Crystal; Case; Theory; Remark; Internuclear distance of the oxygen-silicon bond [Å]; r(O_surf–Ti_ads) [Å]
amorphous SiO2 with 4.1 OH per nm²; "surface O atom (bonded to Si, and to Ti of the adsorbate; 0.5 Å below the adsorbate-free surface's top heavy atom; one of 2 alike) beside the adsorbed product of the step O-H* + O-TiBr3* → (O)2TiBr2* + HBr (earlier: TiBr4 binds at O-H and loses Br as HBr), coverage 0.69 per nm²"; r²SCAN+rVV10; "one small patch, and a learned potential made the glass; the surface is metastable, as it has a lower form; the product may have lower forms"; 1.63; 1.77